Computed values

compound	space group	case	functional	remark	result	experiment
orthorhombic AgGaS₂ (silver gallium sulfide)	Pmn2₁, No. 31	(100) surface, 7.8 Å thick layer	HSE06 hybrid DFT	-	computed band gap 2.6 eV	bulk AgGaS2 (chalcopyrite, I-42d): band gap = 2.76 eV
La8GeSe4S3	R-3m	neutral Ge interstitial, 32-atom cell, from the pure elements	vdW-DF3-opt2	doubtful: it includes the strain energy of another functional's geometry	formation energy 2.1 eV	-
monoclinic intermetallic Zr₄PtZn	C2/m, No. 12	-	DFT (PBEsol)	-	lattice constant a 11.30 Å; lattice constant b 3.311 Å; lattice constant c 6.521 Å; density 8.871 g/cm³; mean distance to the nearest neighbour 2.864 Å; β of the conventional cell 106.4 °	-
monoclinic intermetallic NbWAl₆	C2/m, No. 12	(010) surface, 3.9 Å thick layer	DFT (PBEsol)	-	surface energy 2.1 J/m²	-
trigonal HfTiN (hafnium titanium nitride)	P3m1, No. 156	O at the N position (O_N), on 1 of 9 sublattice sites	r2SCAN meta-GGA	-	substitution energy -1.6 eV	-
hexagonal intermetallic Nb₂PtAl₃	P6₃/mmc, No. 194	(10-10) surface, 13.5 Å thick layer	r2SCAN meta-GGA	-	density of states within about 0.2 eV of the Fermi level 0.467 states/eV per atom	-
trigonal intermetallic Y₃PdIn₅	P31m, No. 157	neutral In-on-Y antisite defect (In_Y), 27-atom supercell, elemental reference states	HSE06 hybrid DFT	doubtful: it includes the strain energy of another functional's geometry	formation energy 2.3 eV	-
orthorhombic intermetallic W₂IrRh₅	Amm2, No. 38	-	PET-OMAD-S (machine-learned potential)	-	formation energy -0.3 eV per atom	-